Computed values

Formula, Space group, Theory, Calculated band gap [eV]
V8Cr2Mn, C2/m, r²SCAN, 0.0
HfZr2Ni4As4 (hafnium zirconium nickel arsenide), Pm, HSE, 0.0